copper (space group #225), Ru_Cu-B_i pair, 108-site supercell by RPBE on rescaled r²SCAN geometries (remark: not checked against measurements; the lone B has another site of nearly the same energy; only an order of magnitude, with no vibrational entropy) => equilibrium log₁₀[c_pair/(c1 c2)] in dilute solution at 100 °C (c1 and c2 for unpaired atoms, all concentrations per host atom) 13.0, equilibrium log₁₀[c_pair/(c1 c2)] in dilute solution at 400 °C (c1 and c2 for unpaired atoms, all concentrations per host atom) 7.6
two-atom system of uncharged V and Cd in free space, lowest electronic state found, relative to the separate atoms by scalar-relativistic LDA (remark: not checked against measurements) => interaction energy at a separation of 2 Å 1.509 eV, interaction energy at a separation of 2.2 Å 0.124 eV, interaction energy at a separation of 2.4 Å -0.460 eV, interaction energy at a separation of 2.6 Å -0.698 eV
(101) surface of α-cristobalite SiO2 with a single-silanol density of 4.9 nm⁻², etch step (*O)3HfF + HF(g) + H2O(g) → (*O)2HfF2···*OH + H2O(g) (HF adding across the Hf-O back bond, with H2O as the proton's relay; Hf in place of the reacting Si atom), 1.63 nm² cell by HSE06-D3(BJ)//r²SCAN+rVV10 => calculated initial thin-slab band gap including surface states 7.67 eV, E_HOMO (slab, before reaction, vs. vacuum) -9.11 eV, LUMO level of the slab before the etch step (E_vac = 0) -1.45 eV, calculated thin-slab band gap including surface states after the reaction step and removal of any gaseous product 7.59 eV, slab HOMO energy vs. vacuum after reaction, with any gas-phase product removed -9.26 eV, lowest unoccupied energy level of the slab relative to vacuum after the reaction step and removal of any gaseous product -1.67 eV
Al(C2H5)Cl* → Al(C2H5)* + Cl* on Al/Ni-terminated NiAl(110) by rev-vdW-DF2 (remark: this method missed its lab check; no saddle was found on the path) => activation energy along the proposed path, from the adsorbed reactant 0.44 eV